Calculated properties

crystal; symmetry; expt.; theory; formation energy [eV per atom]
rhombohedral CrRh2VO6; R3; -; r²SCAN+U; -1.72
tetragonal Mn4RuCu; P4/nmm; -; r2SCAN; -0.12
tetragonal Au4In; I4/m; -; PBE; -0.10
tetragonal LiInSiTe4; I-4; -; r2SCAN; -0.46
orthorhombic Cs2KAuSe2; Ibam; -; PBEsol; -0.89
tetragonal AgBS2; I-42d; -; r2SCAN; -0.33
orthorhombic Mg2NbN3; Cmc21; -; HSE06; -1.06
MgAl2S4; Pc; -; r²SCANh; -1.43
Tl4TeO5; I4/m; -; r²SCAN+rVV10; -0.98
cubic Ba2RuPo6; Fm-3m; -; r²SCAN+rVV10; -0.65
PbPt2O4; P-1; -; r2SCAN; -0.86
tetragonal LiSn; I41/a; LiSn (ζ): formation enthalpy -70.2 kJ/mol; r2SCAN; -0.31
monoclinic Cs2LiSiS4; C2/m; -; r2SCAN; -1.25
rhombohedral KTa(AsO4)2; R-3; -; r2SCAN; -1.98
CdS2O7; P21/c; -; r²SCANh; -1.42
hexagonal Zr2Re3Os; P63/mmc; -; PBE; -0.39